DFT results

Task: estimate the PBEsol result for LaPtGe [I41md] (remark: doubtful: it includes the strain energy of another functional's geometry).
Answer: formation energy -1.04 eV per atom

Task: estimate the PBE result for a sheet of In2SeS.
Answer: electron effective mass 0.21 electron masses

Q: What does LAK give for TiMo3CN3 [P3m1] ((0001) in-plane biaxial strain of +1.6%, no out-of-plane cell relaxation)?
A: The theoretical band gap is 0.00 eV.

Task: estimate the r2SCAN+D4 result for RbCaBr2I [Pmma].
Answer: volume 39.4 Å³ per atom

Task: estimate the r2SCAN result for In2PAs [P-4m2].
Answer: elastic Debye temperature 276.2 K

Q: What does PBEsol give for NbLi [Pm-3m]?
A: The density is 5.610 g/cm³, the mean distance to the nearest neighbour is 2.678 Å, the lattice constant a is 3.092 Å and the mean distance from the Li site to its 8 nearest neighbours is 2.678 Å.

Q: What does LDA give for ScZr2C3 [I4/mmm] (+4.5% biaxial strain in the (110) plane)?
A: The lattice constant a is 3.308 Å, the lattice constant c is 14.46 Å, the density is 5.539 g/cm³, the mean distance to the nearest neighbour is 2.265 Å, the shortest distance from Zr to its first shell of neighbours is 2.265 Å and the longest distance from Zr to its first shell of neighbours is 2.412 Å.

Task: estimate the PBE result for InAl4BN6 [P3m1] (remark: doubtful).
Answer: electron effective mass 0.43 electron masses

Task: estimate the PET-OMAD-S (machine-learned potential) result for Ba3ZrRu2O9 [P63/mmc] (biaxial ε_∥ = -3.6%, (0001) plane).
Answer: energy relative to the unstrained cell 29.39 meV/atom and mean in-plane stress, positive in tension -10.13 GPa

Q: What does PBE give for cubic perovskite lead zirconate?
A: The formation energy is -2.44 eV per atom.

Q: What does PBEsol give for a sheet of InTe?
A: The electron affinity is 3.84 eV.

Q: What does HSE06 give for defect chalcopyrite cadmium gallium telluride [I-4]?
A: The theoretical smallest direct gap is 2.009 eV.

Q: What does MACE-MPA-0 (machine-learned potential) give for orthorhombic potassium niobate (initial structure: Pm)?
A: The energy relative to the Pm-3m structure is -12.54 meV/atom.

Task: estimate the PBE result for MgCdZnO3 [Cm].
Answer: theoretical smallest direct gap 0.900 eV

Task: estimate the PBEsol result for ZrWO5 [Pm].
Answer: volume 13.6 Å³ per atom

Task: estimate the PBEsol result for scandium dihydride (ScH2) [Fm-3m] (in the TiH2 lattice).
Answer: density of states within about 0.2 eV of the Fermi level 0.189 states/eV per atom and mean Fermi velocity 6.537 10⁵ m/s